{"compound": "LaNi3Cu2", "space_group": "P6/mmm", "system": "(30-31) surface, no spin", "method": "DFT (PBEsol)", "work function [eV]": 3.91}
{"compound": "La2MgSnO6", "space_group": "P21/c", "method": "r2SCAN+rVV10", "mean electron effective mass [m_e]": 0.71}
{"compound": "GaTa3O9", "space_group": "Pmma", "method": "HSE06 hybrid DFT", "complexity factor of the electrons in HSE06": 1.7, "electron mass in HSE06, in the lightest direction [mₑ]": 0.46, "electron mass in HSE06, in the heaviest direction [mₑ]": 6.21, "least vertical distance from the electrons' band to the next, near its edge, in HSE06 [eV]": 0.07, "assured complexity factor of the electrons in HSE06": 1.7, "assured density-of-states mass of the electrons in HSE06 [mₑ]": 1.30}
{"compound": "triclinic As16 S17", "space_group": "P1", "method": "a fit to the RPA's screening (on r2SCAN's bands)", "inverse range of the screening [Å⁻¹]": 1.20}
{"compound": "skutterudite RhAs3", "method": "r2SCAN meta-GGA", "formation energy [eV/atom]": -0.49}
{"compound": "orthorhombic CaHfO3(101) slab", "method": "r2SCAN meta-GGA", "surface energy [J/m2]": 1.42}
{"compound": "orthorhombic Pt10 Zr7", "space_group": "Cmce", "method": "MS2", "density [g/cm³]": 14.23, "states at Fermi level [per eV per atom]": 0.57}
{"compound": "wurtzite GaAs", "space_group": "P63mc", "system": "(11-20) surface", "method": "r2SCAN+rVV10", "surface energy [J/m2]": 0.76, "measured": "GaAs (F-43m): surface energy 0.76 J/m² ((110) face, fracture surface energy)"}
{"compound": "KBa2Nb3O9", "space_group": "P-3m1", "method": "r2SCAN meta-GGA", "density [g/cm³]": 6.06, "energy above competing phases [meV/atom]": -3, "cohesive energy [eV/atom]": 6.35, "states at Fermi level [per eV per atom]": 0.21}
{"compound": "Hf3SnN2", "space_group": "P63/mmc", "system": "(0001) surface", "method": "r2SCAN meta-GGA", "surface energy [J/m2]": 1.61}
{"compound": "β-GaN", "method": "a search for hops corrected in HSE06 (with a learned potential, which alone relaxed some or all structures)", "remark": "here with no correction for the supercell's size", "migration barrier for interstitial Cu along the easiest path, by HSE06 [eV]": 1.534}
{"compound": "monoclinic Bi7 Hf1 S48 Sb24", "space_group": "Cm", "method": "r2SCAN+rVV10", "density [g/cm³]": 5.13, "energy above competing phases [meV/atom]": 33, "cohesive energy [eV/atom]": 3.36, "states at Fermi level [per eV per atom]": 0.06}
{"compound": "tetragonal ordered BeSe0.5S0.5", "space_group": "P-4m2", "method": "r2SCAN meta-GGA", "shear modulus [GPa]": 63, "Young's modulus [GPa]": 153}
{"compound": "monoclinic K3 Np1 O6", "space_group": "P2_1/c", "method": "r2SCAN meta-GGA", "density [g/cm³]": 4.40, "energy above competing phases [meV/atom]": 41, "cohesive energy [eV/atom]": 4.54}
{"compound": "monoclinic As16 Ba12 Na15 Pt1", "space_group": "Cm", "method": "r2SCAN+rVV10", "volume [Å³/atom]": 27.4}
{"compound": "KTaOCl4", "space_group": "C2", "system": "(001) surface", "method": "r2SCAN+rVV10", "semilocal ionisation energy [eV]": 5.79, "semilocal electron affinity [eV]": 2.42}
{"compound": "Ruddlesden-Popper Ba2ZrO4", "space_group": "I4/mmm", "method": "HSE06 hybrid DFT", "calculated band gap [eV]": 4.62}
{"compound": "tetragonal ordered Mg0.8Cd0.2Te", "space_group": "I-4", "method": "G0W0 from r2SCAN (with r2SCAN's spin-orbit coupling added)", "calculated least direct gap by G0W0 with spin-orbit coupling [eV]": 3.37, "calculated excess of the least direct gap over the band gap by G0W0 with spin-orbit coupling [eV]": 0.00}
{"compound": "Th2Ge", "space_group": "I4/mcm", "system": "(332) surface", "method": "r2SCAN meta-GGA", "surface energy [J/m2]": 1.34}
{"compound": "monoclinic O16 Sn11 Sr4 Tc1", "space_group": "Pm", "method": "r2SCAN meta-GGA", "remark": "the magnetic order is undecided", "net magnetic moment [μB/atom]": 0.09}
{"compound": "monoclinic Al2 Te3", "space_group": "Cc", "method": "r2SCAN meta-GGA", "density [g/cm³]": 4.43, "energy above competing phases [meV/atom]": 15, "cohesive energy [eV/atom]": 3.34, "measured": "Al2 Te3 (hexagonal, P63mc): density 4.5 g/cm³; Al2 Te3 (phase not stated): cohesive energy 3.36 eV per atom (heats of formation)"}
{"compound": "monazite-type LaAsO4", "method": "r2SCAN meta-GGA", "electronic permittivity by r2SCAN": 3.58}
{"compound": "rhombohedral Ca2 I1 P1(10-17) slab", "space_group": "R-3m", "method": "r2SCAN meta-GGA", "surface energy [J/m2]": 0.45}
{"compound": "Sb4Te3Se3", "space_group": "R3m", "method": "r2SCAN+rVV10", "volume [Å³/atom]": 30.0}
{"compound": "triclinic Na2 O7 Se2", "space_group": "P-1", "method": "G0W0 from r2SCAN", "calculated excess of the least direct gap over the band gap by G0W0, before the exciton [eV]": 0.13}
{"compound": "Zr4N5", "space_group": "C2/m", "method": "r2SCAN meta-GGA", "volume [Å³/atom]": 13.2}
{"compound": "orthorhombic Er2 O4 Sr1", "space_group": "Pnma", "method": "r2SCAN meta-GGA", "remark": "4f levels left out", "calculated band gap [eV]": 4.34}
{"compound": "hexagonal Ga3 Gd1", "space_group": "P6_3/mmc", "method": "r2SCAN meta-GGA", "net magnetic moment [μB/atom]": 0.00}
{"compound": "monoclinic Bi1 In1 O8 Ta2", "space_group": "P2/c", "method": "r2SCAN meta-GGA", "net magnetic moment [μB/atom]": 0.00}
{"compound": "monoclinic ordered Hf0.25Ti0.75C(31-1) slab", "space_group": "C2/m", "method": "r2SCAN meta-GGA", "remark": "on (31−1), O next to Hf, H to C", "energy of H2O's fragments side by side in r2SCAN [eV]": -1.29}
{"compound": "LaAc4Pt4", "space_group": "C2/m", "system": "(201) surface", "method": "r2SCAN meta-GGA", "work function [eV]": 2.79}
{"compound": "monoclinic ordered Cd0.5Zn0.5Te0.25Se0.75", "space_group": "C2", "system": "arsenic substitutional on selenium", "method": "the study of a defect (r2SCAN+rVV10, against HSE06's band edges)", "defect's formation energy in mid-gap, under the growth that favours it [eV]": 0.62}